CuAl2Si2O7F2 (Pnma) by r2SCAN meta-GGA → bulk over shear modulus 1.62, longitudinal sound speed 8.35 km/s, transverse sound speed 4.86 km/s, mean sound speed 5.39 km/s, Debye temperature 731 K, minimum lattice thermal conductivity 2.1 W/(m K)